Calculated properties

LC-ωPBE-D3(BJ)/SMD//B3LYP-D4 run on the aqueous cleavage of the Si-O bond of Si(CH2OH)(OH)2-OSiH3 (a cluster model of a low-k film or a silane's monolayer) by water (helped by H3PO4), 3 further explicit waters, etchant at 1 mol/L, an alternative to the lowest path found, associative path (remark: this method missed its lab check; a structure keeps a stray imaginary mode) finished: free energy of activation ΔG_act (25 °C, max. rise from reactants or any prior minimum) = 77.3 kJ/mol